DFT results

When the (100) face of CuPdPtHf in I-4m2, no. 119 (7.9 Å film) is calculated with SOGGA, the DOS within ~0.2 eV of E_F is 0.835 states/eV per atom.
When Mo2Cr3V4 in Cm, no. 8 is calculated with DFT (r2SCAN), the density is 7.782 g/cm^3, the average nearest-neighbour interatomic distance is 2.532 Å, the a is 9.016 Å, the unit-cell edge length b is 4.162 Å, the lattice parameter c is 7.703 Å and the lattice parameter β (conventional cell) is 125.5 degrees.
We ran hybrid DFT (HSE06) on the (001) face of Ag4CaP2 in P42/mnm, no. 136 (4.1 Å film) (remark: doubtful: it includes the strain energy of another functional's geometry) and found that its specific surface energy is 0.67 J m⁻².
We ran vdW-DF2 on the (11-20) face of InCuAg4 in P3m1, no. 156 (8.8 Å film) (remark: doubtful: it includes the strain energy of another functional's geometry) and found that its specific surface energy is 0.34 J m⁻².